First-principles data

r²SCAN+rVV10 run on Fe4Co (#139) finished: DOS within ~0.2 eV of E_F = 0.389 states/eV per atom, DOS spin polarization near E_F = -39.71 %, maximum local spin moment = 2.781 μB
r2SCAN run on WMo (Imma), (001) surface, 9.0 Å film (remark: doubtful) finished: DOS within ~0.2 eV of E_F = 0.778 states/eV per atom
PBE run on NaBiF4 (R-3m), (11-20) surface, 4.1 Å film finished: mean nearest-neighbour (NN) spacing = 2.224 Å, geometric slab thickness excluding atomic radii = 2.034 Å, shortest nearest-neighbor distance = 2.203 Å
PET-OMat-S (machine-learned potential) run on CuTlSe2 (I-42d), (110) surface, 6.2 Å film finished: γ_surf = 0.29 J m⁻²
PBE run on ordered Al0.25In0.75Sb0.5As0.5 (#35) (remark: doubtful) finished: Debye characteristic temperature from elastic data = 224.1 K
SevenNet-l3i5 (machine-learned potential) run on W2Pt4NiSi5 (#6) finished: Hill shear modulus = 41.49 GPa, VRH Young's modulus = 115.9 GPa, max. Γ phonon freq. (computed cell) = 393.2 cm-1, Poisson's ratio ν_H in the Hill approximation = 0.397, aggregate compressional wave velocity V_P = 4.404 km s⁻¹, v_t (polycrystal) = 1.822 km s⁻¹
PBEsol run on InGaAs2 (Cm), (010) surface, 4.1 Å film finished: γ_surf = 0.49 J m⁻²
PBE run on ScZnInO4(11-20) surface (#160), slab thickness = 6.9 Å finished: ionisation energy = 5.48 eV
PET-OMat-S (machine-learned potential) run on ScGe2SbSe5 (#156), 2D slab, 1-layer (remark: doubtful: it includes the strain energy of another functional's geometry) finished: formation energy = -0.61 eV/atom
r²SCAN+D4 run on InGaSSe (R3m) finished: calculated E_g^dir = 0.968 eV
PBEsol run on LiSc2Ga2 (#127), Hf replacing Sc (Hf_Sc), 1 out of 12 finished: DOS within ~0.4 eV of E_F = 0.729 states/eV per atom
PBE run on InGa2SbAs2 (P3m1), (11-20) surface, 6.4 Å film finished: γ_surf = 0.47 J m⁻²
PBEsol run on InGaZnO4 (R3m), (11-20) surface, 5.0 Å film finished: mean nearest-neighbour (NN) spacing = 1.935 Å, geometric slab thickness excluding atomic radii = 3.553 Å, shortest nearest-neighbor distance = 1.841 Å
PBEsol run on CdTaVO6 (#8) finished: cell parameter a = 9.641 Å, length of lattice vector b = 3.689 Å, unit-cell parameter c = 6.994 Å, mass per unit volume = 6.478 g/cc, mean nearest-neighbour (NN) spacing = 1.851 Å, conventional unit cell angle β = 114.9 °
PBE run on ordered Na0.5Li0.5Ta0.5Nb0.5O3 (#146) finished: max. Γ phonon freq. (computed cell) = 890.5 cm-1, mixing energy relative to NaLiNb2O6 and NaLiTa2O6 in the R3 structure = 2.149 meV atom⁻¹
PBEsol run on ordered Sc0.5In0.5N(110) surface (#123), slab thickness = 4.5 Å finished: ionisation energy = 3.87 eV
PBEsol run on L10 NiFe finished: cell parameter a = 2.474 Å, unit-cell parameter c = 3.524 Å [experiment: a = 2.533, c = 3.582 Å (tetrataenite, tetraauricupride type, primitive tetragonal cell, Z=1)]
LDA run on B20 NiSi(001) surface, slab thickness = 8.9 Å (remark: doubtful: it includes the strain energy of another functional's geometry) finished: γ_surf = 1.18 J m⁻²
PBEsol run on VWSi4 (Cmmm), (010) surface, 11.7 Å film finished: DOS within ~0.2 eV of E_F = 0.594 states/eV per atom
MACE-MPA-0 (machine-learned potential) run on Mn2CoNi (#123) finished: elastic stiffness coefficient c44 = 127.4 GPa, Poisson's ratio ν_H in the Hill approximation = 0.281, aggregate compressional wave velocity V_P = 5.940 km s⁻¹, v_t (polycrystal) = 3.280 km s⁻¹, Debye characteristic temperature from elastic data = 471.7 K
r2SCAN run on 2H-SiC (P63mc), B substituting for C, 1 in 24 finished: cell parameter a = 3.083 Å, unit-cell parameter c = 5.070 Å, doped-site bond distance d_avg, averaged over the 4 nearest neighbours = 1.932 Å, change in average atomic volume = 0.996 %
PBEsol run on PbSiGe2 (#160), neutral Pb vacancy defect (Vac_Pb), supercell size: 28 atoms finished: DOS within ~0.4 eV of E_F = 0.271 states/eV per atom
r2SCAN run on ScIn2GaO6 (R3), Pb substituting for Ga, 1 in 4 (remark: doubtful) finished: cell spin magnetic moment = 0.926 μB
PBE run on In3Al3AsP2Bi3 (#8) finished: v_t (polycrystal) = 2.080 km s⁻¹, Debye characteristic temperature from elastic data = 221.6 K